free pair of neutral magnesium and chlorine atoms, most stable electronic state found, E = 0 for the dissociated atoms
functional: scalar-relativistic ωB97M-V
remark: not checked against measurements
V(r = 0.9 Å): 81.47 eV
V(r = 1 Å): 56.63 eV
V(r = 1.1 Å): 39.62 eV
V(r = 1.2 Å): 26.99 eV
V(r = 1.3 Å): 17.45 eV
V(r = 1.4 Å): 10.48 eV

free pair of neutral calcium and gallium atoms, most stable electronic state found, E = 0 for the dissociated atoms
functional: scalar-relativistic CCSD(T)
remark: not checked against measurements
V(r = 1.8 Å): 5.993 eV
V(r = 2 Å): 3.077 eV
V(r = 2.2 Å): 1.488 eV
V(r = 2.4 Å): 0.692 eV
V(r = 2.6 Å): 0.136 eV

free pair of neutral magnesium and tellurium atoms, most stable electronic state found, E = 0 for the dissociated atoms
functional: scalar-relativistic Hartree-Fock
remark: not checked against measurements
V(r = 0.6 Å): 704.7 eV
V(r = 0.7 Å): 441.9 eV
V(r = 0.8 Å): 274.8 eV
V(r = 0.9 Å): 170.8 eV
V(r = 1 Å): 108.9 eV
V(r = 1.1 Å): 71.75 eV

free pair of neutral boron and tellurium atoms, most stable electronic state found, E = 0 for the dissociated atoms
functional: scalar-relativistic LDA
remark: not checked against measurements
V(r = 0.45 Å): 768.2 eV
V(r = 0.5 Å): 577.5 eV
V(r = 0.6 Å): 332.7 eV
V(r = 0.7 Å): 198.2 eV
V(r = 0.8 Å): 122.7 eV
V(r = 0.9 Å): 78.43 eV

an isolated pair of neutral Re atoms, lowest electronic state found, relative to the separate atoms
functional: scalar-relativistic CCSD(T)
remark: not checked against measurements; lacks spin-orbit coupling, which matters here
V(r = 1.3 Å): 59.40 eV
V(r = 1.4 Å): 33.95 eV
V(r = 1.5 Å): 18.31 eV
V(r = 1.6 Å): 8.898 eV
V(r = 1.8 Å): 0.288 eV
V(r = 2 Å): -1.864 eV

free pair of neutral strontium and cadmium atoms, most stable electronic state found, E = 0 for the dissociated atoms
functional: scalar-relativistic r2SCAN
remark: not checked against measurements
V(r = 1.3 Å): 62.62 eV
V(r = 1.4 Å): 43.23 eV
V(r = 1.5 Å): 30.27 eV
V(r = 1.6 Å): 21.51 eV
V(r = 1.8 Å): 11.41 eV
V(r = 2 Å): 6.374 eV

an isolated pair of neutral C and Y atoms, lowest electronic state found, relative to the separate atoms
functional: scalar-relativistic ωB97M-V
remark: not checked against measurements
V(r = 0.9 Å): 64.65 eV
V(r = 1 Å): 37.71 eV
V(r = 1.1 Å): 21.39 eV
V(r = 1.2 Å): 11.52 eV
V(r = 1.3 Å): 5.556 eV
V(r = 1.4 Å): 1.881 eV

free pair of neutral nickel and arsenic atoms, most stable electronic state found, E = 0 for the dissociated atoms
functional: scalar-relativistic Hartree-Fock
remark: not checked against measurements
V(r = 2 Å): 1.699 eV

an isolated pair of neutral Te and Re atoms, lowest electronic state found, relative to the separate atoms
functional: scalar-relativistic LDA
remark: not checked against measurements; lacks spin-orbit coupling, which matters here
V(r = 1.8 Å): 5.181 eV
V(r = 2 Å): -1.022 eV
V(r = 2.2 Å): -3.314 eV
V(r = 2.4 Å): -3.831 eV

free pair of neutral strontium and molybdenum atoms, most stable electronic state found, E = 0 for the dissociated atoms
functional: scalar-relativistic MP2
remark: not checked against measurements
V(r = 0.4 Å): 4663.6 eV
V(r = 0.45 Å): 3340.0 eV
V(r = 0.5 Å): 2381.8 eV
V(r = 0.6 Å): 1310.4 eV
V(r = 0.7 Å): 786.5 eV
V(r = 0.8 Å): 492.7 eV

free pair of neutral rubidium and barium atoms, most stable electronic state found, E = 0 for the dissociated atoms
functional: scalar-relativistic Hartree-Fock
remark: not checked against measurements
V(r = 0.35 Å): 8071.6 eV
V(r = 0.4 Å): 5530.1 eV
V(r = 0.45 Å): 3948.0 eV
V(r = 0.5 Å): 2928.7 eV
V(r = 0.6 Å): 1712.3 eV
V(r = 0.7 Å): 1021.7 eV

free pair of neutral chlorine and gallium atoms, most stable electronic state found, E = 0 for the dissociated atoms
functional: scalar-relativistic Hartree-Fock
remark: not checked against measurements
V(r = 1.8 Å): -1.612 eV
V(r = 2 Å): -3.191 eV

free pair of neutral calcium and barium atoms, most stable electronic state found, E = 0 for the dissociated atoms
functional: scalar-relativistic MP2
remark: not checked against measurements
V(r = 1.6 Å): 25.74 eV
V(r = 1.8 Å): 14.18 eV
V(r = 2 Å): 8.217 eV
V(r = 2.2 Å): 5.177 eV

an isolated pair of neutral Ne and Si atoms, lowest electronic state found, relative to the separate atoms
functional: scalar-relativistic CCSD(T)
remark: not checked against measurements
V(r = 0.8 Å): 86.20 eV
V(r = 0.9 Å): 50.53 eV
V(r = 1 Å): 30.29 eV
V(r = 1.1 Å): 18.64 eV
V(r = 1.2 Å): 11.82 eV
V(r = 1.3 Å): 7.732 eV

free pair of neutral silicon and strontium atoms, most stable electronic state found, E = 0 for the dissociated atoms
functional: scalar-relativistic PBE0
remark: not checked against measurements
V(r = 1.1 Å): 77.38 eV
V(r = 1.2 Å): 51.71 eV
V(r = 1.3 Å): 34.47 eV
V(r = 1.4 Å): 23.03 eV
V(r = 1.5 Å): 15.47 eV
V(r = 1.6 Å): 10.44 eV

an isolated pair of neutral Se and Ru atoms, lowest electronic state found, relative to the separate atoms
functional: scalar-relativistic ωB97M-V
remark: not checked against measurements
V(r = 0.3 Å): 9309.4 eV
V(r = 0.35 Å): 6205.1 eV
V(r = 0.4 Å): 4338.9 eV
V(r = 0.45 Å): 3144.8 eV
V(r = 0.5 Å): 2243.8 eV
V(r = 0.6 Å): 1198.5 eV